Calculated properties

gallium chromium ruthenium oxide GaCrRuO6 [P42nm]
functional: r2SCAN+U
maximum integrated spin magnetization within an atomic sphere: 1.83 Bohr magnetons
energy difference E_non-AM − EAM between the most stable non-altermagnetic and altermagnetic orders: -44 meV per magnetic atom

titanium selenide Ti3Se4 [C2/m]
functional: DFT-r2SCAN
maximum integrated spin magnetization within an atomic sphere: 0.77 Bohr magnetons